DFT results

- the first intermediate in the aqueous cleavage of the Ge-Si bond of Ge(OSiH3)2(SiH3)-SiH3 (a cluster model of SiGe under its native oxide) by F⁻, 3 further explicit waters, etchant at 1 mol/L, associative path; at this point: adduct: B3LYP-D4/C-PCM d(Ge–Si) for the bond to the leaving group 2.392 angstrom, germanium–fluorine distance in the new bond 2.356 angstrom, angle between the newly bound group and the leaving group at the reaction center 79 deg